DFT results

[LDA] HfTiSi2 in Cmmm, #65 (remark: doubtful): near-Fermi-level density of states (DOS, window half-width ≈ 0.2 eV) = 0.466 states/eV per atom
[mBJ] delafossite AgTaN2 in R-3m, +2% biaxial strain in the (0001) plane, other dimensions held: reciprocal of the direction-averaged inverse hole effective mass = 0.472 m_e